{"compound": "the gas-phase ion-pair formation e⁻ + WO2I2 → WO2I⁺ + I⁻ + e⁻", "method": "B2GP-PLYP-D3(BJ)//ωB97X-D3(BJ)", "remark": "not checked against measurements", "reaction threshold energy from thermochemistry at 0 K [eV]": 9.44}
{"compound": "gaseous PbO", "system": "name: lead monoxide", "method": "ωB97M-V//ωB97X-D3(BJ)", "remark": "not checked against measurements", "electron affinity at the fixed neutral geometry [eV]": 0.72, "AEA [eV]": 0.81, "vertical detachment energy (VDE) of the anion [eV]": 0.86}